compound	case	method	remark	result
H interstitial in an amorphous In-Zn mixed oxide (In:Zn = 1:2 by moles of metal)	156-atom sample no. 4, Fermi level at the conduction band minimum, against ½H2	HISS	a learned potential made the glass; not checked against measurements	lowest defect formation energy over all sites, charge state +1 -1.05 eV; most-stable-site formation energy (charge -1, only hydridic H counted at -1) 0.65 eV
H interstitial in amorphous In-Ga-Zn-O (In:Ga:Zn = 2:2:1)	168-atom sample no. 4, Fermi level at the conduction band minimum, against ½H2	HISS	a learned potential made the glass; not checked against measurements	lowest defect formation energy over all sites, charge state +1 -0.30 eV; most-stable-site formation energy (charge -1, only hydridic H counted at -1) 0.13 eV
O-vacancy defect in a-In-Ga-Zn-O of metal composition In:Ga:Zn = 2:1:3 (atomic)	162-atom sample no. 3, Fermi level at the conduction band minimum, against ½O2	DD-PBE0	a learned potential made the glass; not checked against measurements; corrected for the glass's own relaxation	lowest defect formation energy over all sites, charge state +2 2.12 eV
an O vacancy in amorphous Ga-Zn oxide (Ga:Zn = 1:2)	156-atom sample no. 7, Fermi level at the conduction band minimum, against ½O2	DD-PBE0	a learned potential made the glass; not checked against measurements	lowest defect formation energy over all sites, charge state +2 3.98 eV; lowest defect formation energy over all sites, charge state 0 2.92 eV